Calculated properties

| crystal | space group | case | functional | remark | result |
|---|---|---|---|---|---|
| IrPt2PdSi4 | Pm | - | GGA-PBE | - | density of states within about 0.4 eV of the Fermi level 0.236 states/eV per atom |
| TaMoS2Se2 | P3m1 | neutral molybdenum vacancy, 24-atom host supercell | WC | - | density of states within about 0.4 eV of the Fermi level 0.555 states/eV per atom |
| L21 InCu2La | - | - | GGA-PBE | - | density of states within about 0.4 eV of the Fermi level 0.402 states/eV per atom |
| InAgAu | F-43m | - | GGA-PBEsol | doubtful | density of states within about 0.4 eV of the Fermi level 0.363 states/eV per atom |
| MoSiC2 | P-4m2 | substitutional niobium impurity at the molybdenum site, site fraction 1/8 | GGA-PBEsol | - | density of states within about 0.4 eV of the Fermi level 0.626 states/eV per atom |
| Ti4GeSi7 | C2 | - | LDA | - | density of states within about 0.4 eV of the Fermi level 0.345 states/eV per atom |
| Co3Nb | P63/mmc | substitutional tungsten impurity at the niobium site, site fraction 1/6 | rVV10 | doubtful: the average over energy may be far from the value at the Fermi level itself, and can even change the other way | density of states within about 0.4 eV of the Fermi level 1.056 states/eV per atom |
| NbWTe4 | P-6m2 | neutral W-on-Te antisite (next to 3 Nb), 24-atom cell | LDA | - | density of states within about 0.4 eV of the Fermi level 0.272 states/eV per atom |
| fluorite-type cobalt disilicide | Fm-3m | neutral silicon vacancy, 24-atom host supercell | LDA | - | density of states within about 0.4 eV of the Fermi level 0.430 states/eV per atom |
| Fe2GeSi | P-6m2 | - | GGA-PBEsol | - | density of states within about 0.4 eV of the Fermi level 0.805 states/eV per atom; spin polarisation near the Fermi level -58.00 %; largest spin moment on one atom 1.212 μB |
| MoWNbSi6 | I4mm | - | GGA-PBE | - | density of states within about 0.4 eV of the Fermi level 0.228 states/eV per atom |
| Co9S8 | I4/mmm | Ga substituting for Co (6-fold site), 1 in 18 | GGA-PBEsol | - | density of states within about 0.4 eV of the Fermi level 0.539 states/eV per atom |